Task: estimate the r²SCAN result for an O atom (neighbours Ga at 1.84 Å (which has 4 O), Ga at 2.05 Å (5 O), In at 2.21 Å (6 O), In at 2.43 Å (6 O); 2.68 Å from the defect) at an O vacancy (charge 0; the missing O was bonded to 1 In and 2 Ga; nearest metals Ga at 1.5 Å, In at 2.1 Å, Ga at 2.1 Å, In at 3.0 Å and In at 3.5 Å) in amorphous ternary oxide containing indium and gallium in a mole ratio of 2 to 1 (remark: such values missed their lab check; a learned potential made the glass; the sign means little, as η is near 1).
Answer: ¹⁷O quadrupole coupling C_Q (eQV_zz/h) 3.66 MHz and electric field gradient asymmetry parameter 0.92

Q: What does LAK on r2SCAN geometries give for an O atom (bonded to 2 In and 2 Zn; 3.13 Å from the defect) at interstitial H (charge -1; as a hydroxyl; nearest metals In at 2.5 Å, In at 2.7 Å, In at 2.8 Å, In at 2.8 Å and In at 3.1 Å) in amorphous ternary oxide containing indium and zinc in a mole ratio of 1 to 1 (remark: such values missed their lab check; a learned potential made the glass; it may ionize in a larger cell; metals trap two of the electrons, and in HSE06 such forms are almost never as stable as charge +1)?
A: The ¹⁷O quadrupole coupling C_Q (eQV_zz/h) is 1.89 MHz.

Task: estimate the r²SCAN result for an O atom (bonded to 1 Ga and 2 Zn; 2.62 Å from the defect) at interstitial H (charge -1; as H on metal; nearest metals Ga at 1.7 Å, Zn at 1.7 Å, Ga at 2.6 Å, Zn at 2.9 Å and Zn at 3.3 Å) in amorphous Ga-Zn oxide (Ga:Zn = 1:2) (remark: such values missed their lab check; a learned potential made the glass; usually not the lowest form at this charge).
Answer: ¹⁷O quadrupole coupling C_Q (eQV_zz/h) 5.22 MHz and electric field gradient asymmetry parameter 0.49

Task: estimate the r²SCAN result for an O atom (bonded to 1 Ga and 2 Zn; 3.02 Å from the defect) at an O vacancy with one H 3.6 Å away (charge -1; as H on metal; the missing O was bonded to 3 In and 1 Ga; the metals nearest to the vacant site are Zn at 1.5 Å, Ga at 1.6 Å, In at 2.5 Å, Zn at 2.8 Å and Zn at 3.5 Å) in a-InGaZnO (In:Ga:Zn = 3:1:2) (remark: such values missed their lab check; a learned potential made the glass; it may ionize in a larger cell; metals trap two of the electrons, and in HSE06 such forms are almost never as stable as charge +1).
Answer: ¹⁷O quadrupole coupling C_Q (eQV_zz/h) 5.12 MHz and electric field gradient asymmetry parameter 0.38

Q: What does r²SCAN give for an O atom (bonded to 2 Ga and 1 Zn at 1.82 to 1.88 Å) in amorphous ternary oxide containing gallium and zinc in a mole ratio of 2 to 1 (quenched, defect-free, sample ID 8) (remark: such values missed their lab check; a learned potential made the glass)?
A: The ¹⁷O quadrupole coupling C_Q (eQV_zz/h) is 5.71 MHz and the electric field gradient asymmetry parameter is 0.20.

Task: estimate the HSE06 on r2SCAN geometries result for an O atom (bonded to 3 In and 1 Ga; 2.97 Å from the defect) at an O vacancy (charge +2; the missing O was bonded to 2 In and 1 Ga; nearest metals In at 2.3 Å, Ga at 2.3 Å, In at 2.4 Å, Ga at 3.2 Å and In at 3.4 Å) in amorphous In-Ga oxide (In:Ga = 3:1) (remark: such values missed their lab check; a learned potential made the glass; includes a lasting rearrangement of the glass).
Answer: ¹⁷O quadrupole coupling C_Q (eQV_zz/h) -2.93 MHz

Q: What does HSE06 on r2SCAN geometries give for an O atom (bonded to 4 Zn at 1.94 to 2.10 Å) in amorphous ternary oxide containing gallium and zinc in a mole ratio of 1 to 5 (quenched, defect-free, sample ID 7) (remark: such values missed their lab check; a learned potential made the glass)?
A: The ¹⁷O quadrupole coupling C_Q (eQV_zz/h) is 1.76 MHz.

Task: estimate the HSE06 on r2SCAN geometries result for an O atom (bonded to 2 In and 2 Ga; 3.63 Å from the defect) at interstitial H (charge -1; as H on metal; nearest metals In at 1.8 Å, In at 2.0 Å, Ga at 3.2 Å, Zn at 3.3 Å and Ga at 3.5 Å) in amorphous In-Ga-Zn oxide (In:Ga:Zn = 3:1:1) (remark: such values missed their lab check; a learned potential made the glass; usually not the lowest form at this charge).
Answer: ¹⁷O quadrupole coupling C_Q (eQV_zz/h) 1.64 MHz

Task: estimate the r²SCAN result for an O atom (bonded to 3 In at 2.08 to 2.18 Å) in amorphous ternary oxide containing indium and zinc in a mole ratio of 2 to 1 (quenched, defect-free, sample ID 4) (remark: such values missed their lab check; a learned potential made the glass).
Answer: ¹⁷O quadrupole coupling C_Q (eQV_zz/h) 4.49 MHz and electric field gradient asymmetry parameter 0.30

Q: What does HSE06 on r2SCAN geometries give for an O atom (bonded to 2 In and 1 Ga at 1.85 to 2.09 Å) in amorphous ternary oxide containing indium and gallium in a mole ratio of 1 to 2 (quenched, defect-free, sample ID 8) (remark: such values missed their lab check; a learned potential made the glass)?
A: The ¹⁷O quadrupole coupling C_Q (eQV_zz/h) is 6.14 MHz.

Task: estimate the r²SCAN result for an O atom (bonded to 4 In; 2.87 Å from the defect) at an O vacancy (charge 0; the missing O was bonded to 2 In, 1 Ga and 1 Zn; nearest metals Zn at 1.6 Å, Ga at 1.7 Å, In at 2.4 Å, In at 2.6 Å and In at 3.5 Å) in a-InGaZnO (In:Ga:Zn = 2:3:1) (remark: such values missed their lab check; a learned potential made the glass).
Answer: ¹⁷O quadrupole coupling C_Q (eQV_zz/h) -1.34 MHz and electric field gradient asymmetry parameter 0.72

Task: estimate the LAK on r2SCAN geometries result for an O atom (bonded to 2 In and 1 Zn; 2.98 Å from the defect) at interstitial H (charge +1; as a hydroxyl; nearest metals In at 2.5 Å, In at 2.6 Å, In at 2.7 Å, In at 2.8 Å and In at 3.2 Å) in amorphous ternary oxide containing indium and zinc in a mole ratio of 5 to 1 (remark: such values missed their lab check; a learned potential made the glass).
Answer: ¹⁷O quadrupole coupling C_Q (eQV_zz/h) 5.90 MHz

Task: estimate the HSE06 on r2SCAN geometries result for an O atom (bonded to 2 Ga and 1 Zn; 3.85 Å from the defect) at interstitial H (charge +1; as a hydroxyl; nearest metals Ga at 2.3 Å, Zn at 2.4 Å, Zn at 2.8 Å, Ga at 3.0 Å and Ga at 3.3 Å) in amorphous Ga-Zn oxide (Ga:Zn = 5:1) (remark: such values missed their lab check; a learned potential made the glass).
Answer: ¹⁷O quadrupole coupling C_Q (eQV_zz/h) 6.79 MHz

Q: What does HSE06 on r2SCAN geometries give for an O atom (bonded to 3 Ga; 2.93 Å from the defect) at an O vacancy holding two H (charge 0; as two H on metals; the missing O was bonded to 2 Ga and 1 Zn; nearest metals Ga at 1.7 Å, Ga at 2.9 Å, Ga at 3.1 Å, Zn at 3.6 Å and Ga at 3.7 Å) in amorphous ternary oxide containing gallium and zinc in a mole ratio of 1 to 1 (remark: such values missed their lab check; a learned potential made the glass; includes a lasting rearrangement of the glass)?
A: The ¹⁷O quadrupole coupling C_Q (eQV_zz/h) is 4.92 MHz.

Task: estimate the r²SCAN result for an O atom (bonded to 1 In, 1 Ga and 1 Zn; to 2 In and 1 Ga without the defect; 3.60 Å from the defect) at an O vacancy (charge 0; the missing O was bonded to 2 In, 1 Ga and 1 Zn; nearest metals In at 1.8 Å, Zn at 1.9 Å, In at 2.3 Å, Zn at 3.2 Å and Ga at 3.2 Å) in a-InGaZnO (In:Ga:Zn = 1:3:2) (remark: such values missed their lab check; a learned potential made the glass; includes a lasting rearrangement of the glass).
Answer: ¹⁷O quadrupole coupling C_Q (eQV_zz/h) 3.69 MHz and electric field gradient asymmetry parameter 0.65

Task: estimate the HSE06 on r2SCAN geometries result for an O atom (bonded to 2 In and 2 Ga; 3.31 Å from the defect) at interstitial H (charge -1; as a hydroxyl; nearest metals In at 2.4 Å, Ga at 2.4 Å, Ga at 2.5 Å, Ga at 2.8 Å and Ga at 3.1 Å) in amorphous ternary oxide containing indium and gallium in a mole ratio of 1 to 1 (remark: such values missed their lab check; a learned potential made the glass; it may ionize in a larger cell; metals trap two of the electrons, and in HSE06 such forms are almost never as stable as charge +1).
Answer: ¹⁷O quadrupole coupling C_Q (eQV_zz/h) -2.37 MHz

Q: What does HSE06 on r2SCAN geometries give for an O atom (bonded to 3 Ga; 2.91 Å from the defect) (the higher in coupling of 2 such) at interstitial H (charge -1; as H on metal; nearest metals Ga at 1.5 Å, Ga at 2.5 Å, Ga at 2.8 Å, Ga at 3.2 Å and Ga at 3.4 Å) in amorphous Ga2O3 (remark: such values missed their lab check; a learned potential made the glass; usually not the lowest form at this charge)?
A: The ¹⁷O quadrupole coupling C_Q (eQV_zz/h) is 5.71 MHz.

Task: estimate the LAK on r2SCAN geometries result for an O atom (bonded to 2 In and 1 Zn; 2.89 Å from the defect) at an O vacancy with one H 2.7 Å away (charge -1; as H on metal; the missing O was bonded to 1 In, 1 Ga and 1 Zn; the metals nearest to the vacant site are Ga at 1.6 Å, Zn at 1.7 Å, In at 2.3 Å, Zn at 3.2 Å and Zn at 3.7 Å) in a-InGaZnO (In:Ga:Zn = 5:1:6) (remark: such values missed their lab check; a learned potential made the glass; it may ionize in a larger cell; metals trap two of the electrons, and in HSE06 such forms are almost never as stable as charge +1).
Answer: ¹⁷O quadrupole coupling C_Q (eQV_zz/h) 4.55 MHz

Q: What does HSE06 on r2SCAN geometries give for an O atom (bonded to 2 In and 1 Ga at 1.86 to 2.16 Å) in a-InGaZnO (In:Ga:Zn = 1:4:1) (quenched, defect-free, sample ID 7) (remark: such values missed their lab check; a learned potential made the glass)?
A: The ¹⁷O quadrupole coupling C_Q (eQV_zz/h) is 5.79 MHz.

Task: estimate the r²SCAN result for an O atom (bonded to 2 In and 2 Ga; 3.07 Å from the defect) at interstitial H (charge +1; as a hydroxyl; nearest metals Ga at 2.5 Å, Ga at 2.5 Å, In at 2.8 Å, In at 2.8 Å and Ga at 3.2 Å) in amorphous InGaZnO4 (remark: such values missed their lab check; a learned potential made the glass; includes a lasting rearrangement of the glass).
Answer: ¹⁷O quadrupole coupling C_Q (eQV_zz/h) -1.47 MHz and electric field gradient asymmetry parameter 0.82

Q: What does HSE06 on r2SCAN geometries give for an O atom (bonded to 1 Ga and 3 Zn; 3.16 Å from the defect) at an O vacancy holding one H (charge -1; as H on metal; the missing O was bonded to 2 In and 2 Zn; nearest metals Zn at 1.7 Å, Zn at 2.0 Å, In at 2.3 Å, In at 2.4 Å and Ga at 3.5 Å) in a-InGaZnO (In:Ga:Zn = 5:1:3) (remark: such values missed their lab check; a learned potential made the glass; it may ionize in a larger cell; metals trap two of the electrons, and in HSE06 such forms are almost never as stable as charge +1)?
A: The ¹⁷O quadrupole coupling C_Q (eQV_zz/h) is 3.50 MHz.

Task: estimate the HSE06 on r2SCAN geometries result for an O atom (bonded to 1 In and 3 Zn; 3.89 Å from the defect) at interstitial H (charge +1; as a hydroxyl; nearest metals Zn at 2.4 Å, Zn at 2.4 Å, Zn at 2.5 Å, Zn at 2.8 Å and Zn at 2.8 Å) in amorphous ternary oxide containing indium and zinc in a mole ratio of 1 to 5 (remark: such values missed their lab check; a learned potential made the glass).
Answer: ¹⁷O quadrupole coupling C_Q (eQV_zz/h) 3.54 MHz

Task: estimate the HSE06 on r2SCAN geometries result for an O atom (bonded to 3 Ga at 1.82 to 2.02 Å) in amorphous In-Ga oxide (In:Ga = 1:5) (defect-free, quenched sample 7) (remark: such values missed their lab check; a learned potential made the glass).
Answer: ¹⁷O quadrupole coupling C_Q (eQV_zz/h) 4.96 MHz

Q: What does r²SCAN give for an O atom (bonded to 1 In and 2 Ga at 1.85 to 2.11 Å) in a-InGaZnO (In:Ga:Zn = 1:2:1) (quenched, defect-free, sample ID 7) (remark: such values missed their lab check; a learned potential made the glass)?
A: The ¹⁷O quadrupole coupling C_Q (eQV_zz/h) is 4.78 MHz and the electric field gradient asymmetry parameter is 0.75.

Q: What does r²SCAN give for an O atom (bonded to 2 In and 1 Ga; 3.95 Å from the defect) at interstitial H (charge -1; as a hydroxyl; nearest metals In at 2.7 Å, Zn at 2.7 Å, Zn at 2.7 Å, Ga at 2.9 Å and Zn at 3.0 Å) in amorphous In-Ga-Zn oxide (In:Ga:Zn = 2:1:2) (remark: such values missed their lab check; a learned potential made the glass; metals trap two of the electrons, and in HSE06 such forms are almost never as stable as charge +1; includes a lasting rearrangement of the glass)?
A: The ¹⁷O quadrupole coupling C_Q (eQV_zz/h) is 3.86 MHz and the electric field gradient asymmetry parameter is 0.78.

Q: What does r²SCAN give for an O atom (bonded to 1 Ga and 3 Zn; 1.82 Å from the defect) at an O vacancy with one H 3.7 Å away (charge -1; as H on metal; the missing O was bonded to 1 Ga and 3 Zn; the metals nearest to the vacant site are Ga at 1.3 Å, Ga at 1.7 Å, Zn at 2.3 Å, Zn at 3.3 Å and Zn at 3.4 Å) in a-InGaZnO (In:Ga:Zn = 1:3:6) (remark: such values missed their lab check; a learned potential made the glass; metals trap two of the electrons, and in HSE06 such forms are almost never as stable as charge +1; the sign means little, as η is near 1)?
A: The ¹⁷O quadrupole coupling C_Q (eQV_zz/h) is 2.62 MHz and the electric field gradient asymmetry parameter is 0.93.

Task: estimate the r²SCAN result for an O atom (bonded to 1 Ga and 2 Zn; 2.71 Å from the defect) at an O vacancy with one H 3.1 Å away (charge -1; as H on metal; the missing O was bonded to 1 In, 1 Ga and 2 Zn; the metals nearest to the vacant site are In at 1.7 Å, In at 2.1 Å, Zn at 2.2 Å, Ga at 2.7 Å and Zn at 3.2 Å) in amorphous In-Ga-Zn oxide (In:Ga:Zn = 1:1:2) (remark: such values missed their lab check; a learned potential made the glass; metals trap two of the electrons, and in HSE06 such forms are almost never as stable as charge +1; includes a lasting rearrangement of the glass).
Answer: ¹⁷O quadrupole coupling C_Q (eQV_zz/h) 5.33 MHz and electric field gradient asymmetry parameter 0.41